Calculated properties

Within r²SCAN, HfCuKSe2S in Cmcm is found to have a volume of 22.8 Å³/atom.
VO2F in P1 was studied in r²SCAN, where its volume equals 12.5 Å³/atom.